Simulation summary

Compound & Space group & Case & Method & Result \\
\hline
CoPdAs6 & C2/m & neutral As vacancy (site 2 of 4), 32-atom cell & hybrid DFT (HSE06) & density of electronic states g(E) within roughly 0.4 eV on either side of the Fermi level 0.240 states/eV per atom \\
η2-CuAl & - & Pd dopant on an Al site (next to 5 Al and 6 Cu), substituted fraction x = 1/15 & DFT (PBEsol) & substitution energy -0.52 eV \\
Mn$_{2}$La$_{2}$CGe$_{2}$ & C2/m, No. 12 & - & hybrid DFT (HSE06) & calculated band gap 0.00 eV \\
Sn$_{2}$AuPtSr & P4/nmm, No. 129 & (100) surface, film 4.7 angstroms in thickness & BLYP & WF 2.88 eV \\